We ran DD-PBE0 on HSE06 geometries on an In$_{Ga}$-Vac$_{Ga}$ pair in GaN (charge -2, spin 1/2, about Cs symmetry, nucleus: Ga with 4 N at 1.90 to 1.97 Å, 1.9 Å from the atom with the most spin, mean of 2 alike) (remark: the isotropic part lacks core polarization) and found that its ⁶⁹Ga isotropic hyperfine coupling is -88.2 MHz and its anisotropic part (A∥ − a$_{iso}$)/2 of the ⁶⁹Ga hyperfine interaction is 0.83 MHz.
When Sr on Ga's site in β-Ga2O3 (C2/m) (charge +1, spin 1, on the Ga site with 6 O at a mean 2.00 Å, about Cs symmetry, nucleus: Ga with 4 O at 1.81 to 1.89 Å, 1.89 Å from the atom with the most spin, mean of 2 alike) is calculated with PBEsol on HSE06 geometries (remark: a lower, rearranged state exists; the isotropic part lacks core polarization), the ⁶⁹Ga isotropic hyperfine coupling is -25.4 MHz and the anisotropic part (A∥ − a$_{iso}$)/2 of the ⁶⁹Ga hyperfine interaction is 0.67 MHz.